Calculated properties

W(110) with half a monolayer of O adsorbed at three-fold hollows in a (2×1) pattern, surface W atom (bonded to O and 10 W, and to C of the adsorbate; 1.1 Å below the adsorbate-free surface's top heavy atom) beside reacted HCOOH (split into CH2O (on W) and O (on W)), θ = 0.88 nm⁻²
functional: r2SCAN+rVV10
remark: other products may be lower
length of the W–O bond: 2.16 Å
lower end of the W–W bond-length range: 2.61 Å
largest bonded W–W distance: 3.25 Å
bond length between surface W and adsorbate C: 2.10 Å